Simulation summary

With r²SCAN, we obtain for monoclinic celsian barium aluminosilicate an electronic permittivity of 2.55, a lowest optical vibration at Γ of 53 cm⁻¹ and a highest vibration at Γ, with the longitudinal shift of 1138 cm⁻¹.